DFT results

Within PBEsol+U, Ag3InF8 (silver indium fluoride) (P1, no. 1) is found to have a largest shear thickness coupling k2 of 1.0 %, a largest clamped film e31f of 0.14 C/m² and a largest harvesting figure of 0.38 GPa.